## Sc$_4$H$_{11}$F in Cm, No. 8, neutral V$_{Sc}$ (next to 11 H), simulation box of 32 atoms
DFT-HSE06 results
calculated maximum bandgap in the neighbourhood of the Fermi energy: 0.504 eV
calculated HOMO-LUMO gap: 0.000 eV

## Ti$_6$VMoC$_4$ in R3m, No. 160, neutral vanadium self-interstitial, simulation box of 24 atoms
DFT-HSE06 results
density of states within about 0.4 eV of the Fermi energy: 0.433 states/eV per atom

## MgZn3Te4 in Amm2, Ag substituting for Zn (site 2 of 2), 1 in 12
r²SCAN+D3(BJ) results
substitution energy: 1.49 eV

## TiPt$_9$Cu$_2$ in P4/mmm, No. 123
r²SCAN+SOC results
density of states within about 0.4 eV of the Fermi energy: 0.840 states/eV per atom